SCAN predicts that Cu3AsS4 in P-43m has a computed band gap of 0.00 eV. Experiment gives Cu3AsS4 (enargite, Pmn21) a band gap of 1.28 eV.